Calculated properties

Task: estimate the r2SCAN (VASP) result for substitutional P on the C site at the (4,1) stacking fault on the (0001) plane in silicon carbide (P6$_{3}$mc) (4H polytype, Zhdanov notation read towards the Si face, charge state +1).
Answer: Bader charge of P at the site nearest the fault plane -2.0 e, distance from P on the site closest to the fault plane to its nearest Si neighbor 2.139 Å, P off-site displacement (site nearest the fault plane) 0.01 Å, Bader charge of P far from the fault -2.1 e, d$_{min}$(P–Si) far from the fault 2.142 Å and off-site shift Δr(P) at a site remote from the fault 0.03 Å

Task: estimate the r²SCAN result for a fluorine dopant on a nitrogen site next to a phosphorus dopant on a nitrogen site in wurtzite gallium(III) nitride (charge +2, atom: P with 4 Ga at 2.18 to 2.23 Å, part of the defect).
Answer: ground-state partial charge on phosphorus from Bader analysis -1.01 e

Task: estimate the r²SCAN result for a nitrogen dopant on a phosphorus site in zinc-blende indium(III) phosphide (F$\bar{4}$3m) (charge 0, atom: P with 4 In at 2.55 to 2.59 Å, 4.1 Å from the defect).
Answer: ground-state partial charge on phosphorus from Bader analysis -0.83 e and change in P Bader charge relative to the perfect crystal -0.01 e